DFT results

Compound  Case  Method  Remark  Result
SiO₂/Si(001) interface  Si dangling bond (backed by three Si, a model of the Pb1 centre) with added O near the interface, 0.7 Å from interface 2 on the Si side  HSE06  one site in one model; the site was built around H, so may be tight; a lower structure may be missing; the passivant also bonds to other atoms; the defect moves or rebonds away from this site; a nearby site is lower; not checked against measurements  detachment energy of oxygen as a free atom, with the charge state staying at 0 5.63 eV; oxygen binding energy referenced to the free atom for a Fermi level in the middle of the silicon band gap (positive when bound) 5.63 eV; energy required to remove O as a free atom with E_F at the bottom of the Si conduction band 5.45 eV
an N vacancy with added O near the interface of Al2O3 on GaN(0001)  1.5 Å into the GaN from interface 1, the Ga face, (0001), of GaN against Al2O3  HISS  one site in one model; the defect moves or rebonds away from this site; includes a wider rearrangement of the stack; not checked against measurements  detachment energy of oxygen as a free atom, with the charge state staying at +1 6.87 eV; energy gain upon attaching an isolated oxygen atom with the electron chemical potential at the VBM of GaN 3.05 eV; binding energy relative to an isolated O atom with the Fermi level at midgap of GaN (positive = bound) 6.87 eV
a Si dangling bond (backed by three Si) with added O near the interface of HfO2 on Si(001)  0.6 Å into the Si from interface 1, the upper (001) face of Si against HfO2  HSE06  one site in one model; a nearby site is lower; a lower state of another sort isn't counted; the site was built around H, so may be tight; a lower structure may be missing; the passivant also bonds to other atoms; not checked against measurements  binding energy referenced to a single O atom in vacuum (p-type limit with E_F at the Si VBM, positive for exothermic binding) 5.38 eV
regular Si-Si bond with added O near the interface of Si4O5N2 on Si(001)  1.0 Å from interface 1 on the Si side  HISS  one site in one model; not checked against measurements  detachment energy of oxygen as a free atom, with the charge state staying at 0 7.46 eV; binding energy referenced to a single O atom in vacuum (p-type limit with E_F at the Si VBM, positive for exothermic binding) 7.46 eV; oxygen binding energy referenced to the free atom for a Fermi level in the middle of the silicon band gap (positive when bound) 7.46 eV; energy required to remove O as a free atom with E_F at the bottom of the Si conduction band 7.46 eV
regular C-C bond with added O near the interface of SiO2 on the polar faces of 4H-SiC (model 4)  4H-SiC(0001) Si-face/SiO₂, interface no. 1, 1.1 Å on the semiconductor side  HSE06  one site in one model; the defect moves or rebonds away from this site; not checked against measurements  detachment energy of oxygen as a free atom, with the charge state staying at 0 4.19 eV; binding energy with respect to free atomic oxygen for a mid-gap Fermi level in 4H-SiC (positive means favourable) 4.19 eV; binding energy relative to an isolated O atom with the Fermi level at the conduction band minimum of 4H-SiC (positive = bound) 4.19 eV
Si dangling bond (backed by one Ge, one O and one Si) with added O near the interface of HfO2/SiO2 on Si0.75Ge0.25(001) strained to Si  d = 0.6 Å into Si₀.₇₅Ge₀.₂₅, measured from interface 1 (SiO₂ on the upper (001) face of Si₀.₇₅Ge₀.₂₅)  r2SCAN  one site in one model; the site was built around H, so may be tight; a lower structure may be missing; the passivant also bonds to other atoms; the defect moves or rebonds away from this site; not checked against measurements  detachment energy of oxygen as a free atom, with the charge state staying at +1 6.37 eV; energy gain upon attaching an isolated oxygen atom with the electron chemical potential at the VBM of Si₀.₇₅Ge₀.₂₅ 6.37 eV